First-principles data

formula	case	method	remark	mean cation Bader charge in cation plane 1 [e]	mean cation Bader charge in cation plane 2 [e]	mean cation Bader charge in cation plane 3 [e]	mean cation Bader charge in cation plane 4 [e]	mean cation Bader charge in cation plane 5 [e]	mean cation Bader charge in cation plane 6 [e]
polar tetragonal (P4mm) BaTiO<sub>3</sub>(001) slab between the (001) faces of two short-circuited platinum electrodes	17 cation planes thick, ending in TiO2, fcc Pt strained to fit the film, abrupt single-domain model, with Sn in place of all the outermost cations at its top interface, polarized toward the top interface, reached by spontaneous reversal from the opposite polarity, planes counted from the interface that the polarization points away from	r²SCAN+rVV10	not checked against measurements	2.19	1.57	2.28	1.57	2.28	1.57
a shorted capacitor of tetragonal (P4mm) KNbO3 (001) between Ru-ended RuAl(001) electrodes	16 cation planes thick, ending in NbO2 below and KO above, CsCl-type RuAl strained to fit the film, abrupt single-domain model, polarized toward the top interface, planes counted from the interface that the polarization points away from	r²SCAN+rVV10	not checked against measurements; the electrode is strained by up to 5.8%	2.54	0.83	2.86	0.83	2.86	0.83
Ru/o-Hf<sub>0.5</sub>Zr<sub>0.5</sub>O<sub>2</sub>/Ru stack in short circuit ((111)-oriented Pca2_1 film, (0001)-oriented metal)	6 cation planes thick, ordered alloy, hcp Ru strained to fit the film, abrupt single-domain model, polarization counted from cubic fluorite, with Sn in place of all the outermost cations at its top interface, polarized away from the top interface, planes counted from the interface that the polarization points away from	r²SCAN+rVV10	not checked against measurements; the film became distorted at an interface	2.15	2.67	2.68	2.68	2.67	2.54
a shorted capacitor of polar (Pca21) Hf0.5Zr0.5O2 (001) between O-ended RuO2(100) electrodes	8 cation planes thick, ordered alloy, rutile RuO2 strained to fit the film, abrupt single-domain model, polarization counted from cubic fluorite, with 1/2 O added and 1/2 H added for each outermost cation at its top interface, polarized toward the top interface, planes counted from the interface that the polarization points away from	r²SCAN+rVV10	not checked against measurements	2.66	2.67	2.67	2.67	2.67	2.67
a shorted capacitor of wurtzite Al0.67Sc0.33N (0001) on Pt(111) and under Pd(111)	8 cation planes thick, ordered alloy with zigzag chains of the rarer cation, fcc Pt and fcc Pd strained to fit the film, abrupt single-domain model, polarized away from the top interface, planes counted from the interface that the polarization points away from	r²SCAN+rVV10	not checked against measurements	2.22	2.23	2.23	2.23	2.23	2.23
(0001)-oriented wurtzite Al<sub>0.86</sub>Sc<sub>0.14</sub>N between short-circuited (110)-oriented MoSi<sub>2</sub> electrodes	8 cation planes thick, ordered alloy with zigzag chains of the rarer cation, tetragonal MoSi2 strained to fit the film, abrupt single-domain model, planes counted from the interface that the polarization points away from	r²SCAN+rVV10	not checked against measurements; the electrode is strained by up to 7.5%; an electrode reconstructed	2.31	2.32	2.32	2.32	2.32	2.32
a shorted capacitor of tetragonal (P4mm) PbTiO3 (001) between Au(001) electrodes	16 cation planes thick, ending in TiO2 below and PbO above, fcc Au strained to fit the film, abrupt single-domain model, polarized toward the top interface, planes counted from the interface that the polarization points away from	r²SCAN+rVV10	not checked against measurements; the electrode is strained by up to 5.7%	2.26	1.44	2.31	1.43	2.31	1.43
W/o-ZrO<sub>2</sub>/W stack in short circuit ((001)-oriented Pca2_1 film, (110)-oriented metal)	8 cation planes thick, bcc W strained to fit the film, abrupt single-domain model, polarization counted from cubic fluorite, with 1 O removed for each outermost cation at its top interface, polarized away from the top interface, planes counted from the interface that the polarization points away from	r²SCAN+rVV10	not checked against measurements	2.17	2.67	2.68	2.68	2.68	2.68
shorted MIM capacitor with a wurtzite AlN(0001) dielectric and Cr(111) electrodes	8 cation planes thick, bcc Cr strained to fit the film, abrupt single-domain model, planes counted from the interface that the polarization points away from	r²SCAN+rVV10	not checked against measurements; an electrode reconstructed	2.38	2.39	2.40	2.40	2.40	2.40
wurtzite Al<sub>0.67</sub>Sc<sub>0.33</sub>N(0001) film sandwiched between Ti-terminated TiN(111) electrodes under short-circuit conditions	8 cation planes thick, ordered alloy with zigzag chains of the rarer cation, rock-salt TiN strained to fit the film, single domain, with 1/3 O added for each outermost cation at its top interface, polarized toward the top interface, planes counted from the interface that the polarization points away from	r²SCAN+rVV10	not checked against measurements; the electrode is strained by up to 5.6%	2.14	2.23	2.23	2.22	2.22	2.22
Ir/o-ZrO<sub>2</sub>/Ir stack in short circuit ((001)-oriented Pca2_1 film, (110)-oriented metal)	8 cation planes thick, fcc Ir strained to fit the film, abrupt single-domain model, polarization counted from cubic fluorite, polarized from bottom to top, with one O moved from the film's outermost layer into the electrode at the top interface, one per 80 Å², neutral cell, planes counted from the interface that the polarization points away from	r²SCAN+rVV10	not checked against measurements; an electrode reconstructed; the defect may be spread over several sites	2.60	2.68	2.68	2.68	2.68	2.68